Compound & Symmetry & Functional & Median energy of the optical transitions [eV] \\
\hline
CaSnN2 & P4/nmm & GGA-PBEsol & 5.179 \\